Calculated properties

## dried amorphous SiO2, with strained, exposed Si and 1.4 free OH per nm², Si atom (bonded to O and 3 C) of intact adsorbed SiMe3(OEt), coverage 0.69 per nm²
PBEsol ΔSCF on r2SCAN+rVV10 geometries results
remark: not checked against measurements; one small patch, and a learned potential made the glass; the surface is metastable, as it has a lower form
core-level Si 2p3/2 binding-energy shift (relative to Si bonded to O and 3 C in gaseous SiMe3(OEt)): 1.23 eV

## bare Cu(111), Si atom (bonded to 4 H, and to 2 Cu of the surface) of intact adsorbed SiH4, coverage 1.14 per nm²
PBEsol ΔSCF on r2SCAN+rVV10 geometries results
remark: not checked against measurements
ΔEB(Si 2p3/2) relative to Si bound to 4 H in SiH₄(g), with the adsorbate-free work function φ added to the Fermi-referenced EB: -2.06 eV

## pristine TiN (100) facet, Si atom (bonded to 3 C and Cl) of intact adsorbed SiMe3Cl, surface coverage 0.86 nm⁻²
RPBE ΔSCF on r2SCAN+rVV10 geometries results
remark: not checked against measurements; at best metastable, as a reacted form is lower; the hole is probably overscreened in this small cell
Si 2p3/2 XPS chemical shift vs. Si bonded to 3 C and Cl in TMCS vapor with the work function of the adsorbate-free surface added: -1.69 eV

## bare Rh(111), Si atom (in BrSi; bonded to Br, and to 3 Rh of the surface) of reacted SiBr4 (split into BrSi (on Rh) and 3 × Br (on Rh)), coverage 1.01 per nm²
r2SCAN ΔSCF on r2SCAN+rVV10 geometries results
remark: not checked against measurements; other products may be lower
ΔEB(Si 2p3/2) relative to Si bound to 4 Br in SiBr₄(g), with the adsorbate-free work function φ added to the Fermi-referenced EB: -4.85 eV
initial-state Si 2p3/2 binding energy shift (vs. Si bound to 4 Br in gaseous SiBr₄, work function of the adsorbate-free surface added): -1.93 eV
relaxation contribution to the Si 2p3/2 chemical shift relative to Si bonded to 4 Br in the free SiBr₄ molecule, after addition of the adsorbate-free substrate's work function: -2.92 eV

## Ir(111)-(2×2)-O (θ = 1/4, fcc sites), Si atom (in Cl2Si; bonded to 2 Cl, and to O and Ir of the surface) of reacted SiHCl3 (split into Cl2Si (on Ir and O), H (on O) and Cl (on Ir)), surface coverage 0.98 nm⁻²
RPBE ΔSCF on r2SCAN+rVV10 geometries results
remark: not checked against measurements; other products may be lower
Si 2p3/2 binding energy plus the adsorbate-free surface's work function, minus the 2p3/2 binding energy of Si bonded to H and 3 Cl in gas-phase SiHCl₃: -2.51 eV

## OH-terminated amorphous HfO₂ (6.7 OH nm⁻²), Si atom (bonded to O and 3 C) of intact adsorbed SiMe3(OEt), surface coverage 0.84 nm⁻²
PBEsol ΔSCF on r2SCAN+rVV10 geometries results
remark: not checked against measurements; one small patch, and a learned potential made the glass
core-level Si 2p3/2 binding-energy shift (relative to Si bonded to O and 3 C in gaseous SiMe3(OEt)): -0.51 eV

## bare Mo(110), Si atom (in C6H16NSi; bonded to 2 H and N, and to 3 Mo of the surface) of reacted SiH3(NiPr2) (split into C6H16NSi (on Mo) and H (on Mo)), coverage 0.89 per nm²
r2SCAN ΔSCF on r2SCAN+rVV10 geometries results
remark: not checked against measurements; other products may be lower
Si 2p3/2 binding energy plus the adsorbate-free surface's work function, minus the 2p3/2 binding energy of Si bonded to 3 H and N in gaseous SiH₃(NiPr₂): -1.85 eV
initial-state part of the Si 2p3/2 shift (relative to Si bonded to 3 H and N in gaseous SiH3(NiPr2), after adding the adsorbate-free surface's work function): 1.37 eV
final-state (screening) part of the Si 2p3/2 shift (relative to Si bonded to 3 H and N in gaseous SiH3(NiPr2), after adding the adsorbate-free surface's work function): -3.22 eV

## bare Ru(0001) slab, Si atom (bonded to C and 3 Cl) of intact adsorbed Si(nPr)Cl3, surface coverage 0.99 nm⁻²
PBEsol ΔSCF on r2SCAN+rVV10 geometries results
remark: not checked against measurements; at best metastable, as a reacted form is lower
core-level Si 2p3/2 binding-energy shift (relative to Si bonded to C and 3 Cl in gaseous Si(nPr)Cl3, after adding the adsorbate-free surface's work function): -1.10 eV

## hydroxylated α-Al2O3(0001), with 15.3 bridging OH per nm², Si atom (bonded to 3 Cl and Si) of intact adsorbed Si2Cl6, coverage 0.73 per nm²
PBEsol ΔSCF on r2SCAN+rVV10 geometries results
remark: not checked against measurements; partly dissociated, with a bond stretched by over 18%; a bond of the surface opens
ΔBE(Si 2p3/2) vs. Si bonded to 3 Cl and Si in Si₂Cl₆(g): -2.71 eV

## bare RuAl(110), Si atom (in C5H16NSi2; bonded to N and 3 C) of reacted SiMe3(NHSiMe3) (split into C5H16NSi2 (on Ru) and CH3 (on Ru)), coverage 1.00 per nm²
PBEsol ΔSCF on r2SCAN+rVV10 geometries results
remark: not checked against measurements; other products may be lower
core-level Si 2p3/2 binding-energy shift (relative to Si bonded to N and 3 C in gaseous SiMe3(NHSiMe3), after adding the adsorbate-free surface's work function): -0.31 eV

## bare amorphous InGaZnO4, Si atom (bonded to 3 Cl and Si) of intact adsorbed Si2Cl6, coverage 0.86 per nm²
r2SCAN ΔSCF on r2SCAN+rVV10 geometries results
remark: not checked against measurements; one small patch, and a learned potential made the glass; at best metastable, as a reacted form is lower
ΔBE(Si 2p3/2) vs. Si bonded to 3 Cl and Si in Si₂Cl₆(g): -0.92 eV
Si 2p3/2 chemical shift in the initial-state approximation, referenced to silicon bonded to 3 Cl and one Si in the free Si₂Cl₆ molecule: 0.14 eV
final-state contribution to the Si 2p3/2 core-level shift relative to Si bonded to 3 Cl and Si in gas-phase Si₂Cl₆: -1.06 eV

## OH- and H-passivated Si(100)-2×1 (one of each per dimer, OH lining one side of the row and H the other), Si atom (in C3H9Si; bonded to 3 C, and to O of the surface) of the adsorbed product of the step O-H* + SiMe3(NMe2) → O-SiMe3* + HNMe2, surface coverage 0.85 nm⁻²
HSE06 ΔSCF on r2SCAN+rVV10 geometries results
remark: not checked against measurements; the product may have lower forms
Si 2p3/2 binding energy minus that of Si coordinated by one N and 3 C in gas-phase N-(trimethylsilyl)dimethylamine: -0.50 eV

## NH₂- and NH-covered beta-phase Si₃N₄(0001) (6.0 and 6.0 per nm², respectively), Si atom (bonded to 2 H and 2 I, and to N of the surface) of intact adsorbed SiH2I2, surface coverage 0.67 nm⁻²
HSE06 ΔSCF on r2SCAN+rVV10 geometries results
remark: not checked against measurements
Si 2p3/2 core-electron binding energy shift (ΔCEBE) from Si attached to 2 H and 2 I in an isolated SiH₂I₂ molecule: -2.75 eV

## clean monoclinic ZrO₂(1̄11) surface, Si atom (in SiH3; bonded to 3 H, and to 2 Zr of the surface) of reacted Si2H6 (split into SiH3 (on O) and SiH3 (on Zr)), surface coverage 0.75 nm⁻²
HSE06 ΔSCF on r2SCAN+rVV10 geometries results
remark: not checked against measurements; other products may be lower
ΔBE(Si 2p3/2) vs. Si bonded to 3 H and Si in Si₂H₆(g): -2.32 eV

## clean Ge(100)-p(2×2) surface with asymmetric dimers, Si atom (in SiH3; bonded to 3 H, and to Ge of the surface; one of 2 alike) of reacted Si2H6 (split into 2 × SiH3 (on Ge)), surface coverage 0.78 nm⁻²
r2SCAN ΔSCF on r2SCAN+rVV10 geometries results
remark: not checked against measurements; other products may be lower
ΔBE(Si 2p3/2) vs. Si bonded to 3 H and Si in Si₂H₆(g): -1.85 eV
Si 2p3/2 chemical shift in the initial-state approximation, referenced to silicon bonded to 3 H and one Si in the free Si₂H₆ molecule: 0.27 eV
final-state contribution to the Si 2p3/2 core-level shift relative to Si bonded to 3 H and Si in gas-phase Si₂H₆: -2.12 eV